DFT results

Within PBEsol+DMFT, C substituting for N (next to 2 Fe) in Ca2FeN2 [C2/m] (1 in 12) (remark: not the ground state) is found to have a maximum long-time d-shell magnetic moment in the paramagnetic phase of 2.708 Bohr magnetons and a largest instantaneous d-electron local moment of 2.957 Bohr magnetons.
Within PBEsol+DMFT, Co2Al3(001) surface [I4/mmm, No. 139] (14.1-Å-thick slab) is found to have a maximum long-time d-shell magnetic moment in the paramagnetic phase of 0.362 Bohr magnetons, a largest instantaneous d-electron local moment of 1.345 Bohr magnetons and an effective mass enhancement of 1.599.
Within PBEsol+DMFT, MnPdNiGa(100) surface [I-4m2, No. 119] (7.6-Å-thick slab) is found to have a maximum long-time d-shell magnetic moment in the paramagnetic phase of 4.026 Bohr magnetons and a largest instantaneous d-electron local moment of 4.093 Bohr magnetons.
Cr2C [I4/mcm, No. 140] was studied in PBEsol+DMFT, where its maximum long-time d-shell magnetic moment in the paramagnetic phase equals 0.223 Bohr magnetons, its largest instantaneous d-electron local moment equals 1.889 Bohr magnetons and its effective mass enhancement equals 1.250.
V6GaPd [Pm-3, No. 200] was studied in PBEsol+DMFT, where its maximum long-time d-shell magnetic moment in the paramagnetic phase equals 0.445 Bohr magnetons, its largest instantaneous d-electron local moment equals 1.948 Bohr magnetons and its effective mass enhancement equals 1.444.
A neutral O-site vacancy in MoOCl3 [C2, No. 5] (30 atoms/cell) was studied in PBEsol+DMFT, where its maximum long-time d-shell magnetic moment in the paramagnetic phase equals 2.164 Bohr magnetons and its largest instantaneous d-electron local moment equals 2.547 Bohr magnetons.
A F-for-N substitution (next to 6 Ta) in Ta2VN3 [P-6m2, No. 187] (1 of 12 replaced) was studied in PBEsol+DMFT, where its maximum long-time d-shell magnetic moment in the paramagnetic phase equals 0.164 Bohr magnetons and its largest instantaneous d-electron local moment equals 1.710 Bohr magnetons.
Within PBEsol+DMFT, a vanadium-for-Ag substitution in L12 Ag3In (1 of 24 replaced) is found to have a maximum long-time d-shell magnetic moment in the paramagnetic phase of 3.264 Bohr magnetons and a largest instantaneous d-electron local moment of 3.481 Bohr magnetons.
CoNiCu3 [Imm2, No. 44] was studied in PBEsol+DMFT, where its maximum long-time d-shell magnetic moment in the paramagnetic phase equals 1.162 Bohr magnetons, its largest instantaneous d-electron local moment equals 1.683 Bohr magnetons and its effective mass enhancement equals 2.780.
IrCo2Ga(110) surface [F-43m, No. 216] (4.1-Å-thick slab) was studied in PBEsol+DMFT, where its maximum long-time d-shell magnetic moment in the paramagnetic phase equals 1.744 Bohr magnetons, its largest instantaneous d-electron local moment equals 1.953 Bohr magnetons and its effective mass enhancement equals 6.127.
A Cr-for-Ga substitution in zinc-blende GaN [F-43m, No. 216] (12.5% Cr-doped) was studied in PBEsol+DMFT, where its maximum long-time d-shell magnetic moment in the paramagnetic phase equals 2.844 Bohr magnetons and its largest instantaneous d-electron local moment equals 3.053 Bohr magnetons.
Within PBEsol+DMFT, a Pd-for-Ni substitution in monoclinic NiWO4 (25% Pd-doped) (remark: not the ground state) is found to have a maximum long-time d-shell magnetic moment in the paramagnetic phase of 1.862 Bohr magnetons and a largest instantaneous d-electron local moment of 1.903 Bohr magnetons.
A Fe-for-In substitution in monoclinic InNbO4 (1 of 4 replaced) was studied in PBEsol+DMFT, where its maximum long-time d-shell magnetic moment in the paramagnetic phase equals 4.721 Bohr magnetons and its largest instantaneous d-electron local moment equals 4.748 Bohr magnetons.
MgFeIr2 [P4/mmm] was studied in PBEsol+DMFT, where its maximum long-time d-shell magnetic moment in the paramagnetic phase equals 1.339 Bohr magnetons and its largest instantaneous d-electron local moment equals 2.164 Bohr magnetons.
MoMnFeAl(110) surface [F-43m, No. 216] (4.1-Å-thick slab) was studied in PBEsol+DMFT, where its maximum long-time d-shell magnetic moment in the paramagnetic phase equals 2.246 Bohr magnetons and its largest instantaneous d-electron local moment equals 2.820 Bohr magnetons.
Within PBEsol+DMFT, a Ni-for-Li substitution in β-LiPb [Pm-3m, No. 221] (12.5% Ni-doped) is found to have a maximum long-time d-shell magnetic moment in the paramagnetic phase of 0.075 Bohr magnetons and a largest instantaneous d-electron local moment of 0.953 Bohr magnetons.